Computed values

formula & symmetry & method & mean Bader charge (La) [e] & mean Bader charge (Pt) [e] & mean Bader charge (Se) [e] & mean Bader charge (S) [e] \\
\hline
monoclinic La$_{4}$PtSe$_{2}$S & P2/m & r2SCAN+rVV10 & 1.59 & -1.96 & -1.44 & -1.53 \\